Computed values

Compound, Symmetry, Case, Method, Result, experiment
SrMg2As2O8, R-3, -, TASK, electron effective mass m* 0.54 m₀, -
LiNbO3-type ZnSnO₃, -, "uniaxial ε_[11̄00] = +3.6%, ε_⊥ = 0", HSE06, computed minimum direct energy gap 2.818 eV; strain energy 13.89 meV atom⁻¹; uniaxial tensile stress (negative in compression) 10.98 GPa, unstrained ZnSnO3 (R3c): band gap = 3.4 eV
orthorhombic ZnGeN₂, -, "uniaxial ε_[001] = +2%, ε_⊥ = 0", PBEsol, electron effective mass m* 0.17 m₀, -
C6 Cs2 N6 Na1 Ru1, Fm3̄m, -, PBEsol+DMFT, largest long-lived d-shell local moment in the paramagnetic state 0.761 μ_B; largest instantaneous d-electron local moment 1.524 μ_B, -
Co1 Ni1 Si2 Zr2, C2/m, [100] axis strained uniaxially by -1.5%, r²SCAN, cell parameter a 9.484 Å; lattice parameter b 3.623 Å; unit cell dimension c 5.091 Å; ρ_calc 6.763 g/cm^3; avg. NN distance r_NN 2.459 Å; shortest Co–neighbor distance in the first coordination shell 2.326 Å, -
K3BrI2, Imm2, -, PBEsol, computed minimum direct energy gap 3.869 eV, -
Cu1 In1 Pd2, Fm3̄m, -, r²SCAN, enthalpy of formation -0.42 eV/atom, -
Al2 Ni5 U1, I4/mmm, -, PBEsol+SOC, magnetic moment per atom 0.11 Bohr magnetons per atom, -
Ga2 In1 N5 Sc2, P1̄, ordered P1̄ structure with 44% unlike-atom pairs, PET-OMAD-S (machine-learned potential), energy relative to the C2/m ordering -3.223 meV atom⁻¹, -
Cr1 Mn3 Zr4, P4/mmm, -, PET-OMat-S (machine-learned potential), mean atomic volume 16.6 Å3/atom, -
Ge3 Se3 Sn1 Te1, Pm, -, LDA, hole eff. mass (directional harmonic avg.) 0.361 m₀, -
Hf2 O8 Ti1 W1, C222, -, PBEsol, magnetic moment per atom 0.13 Bohr magnetons per atom, -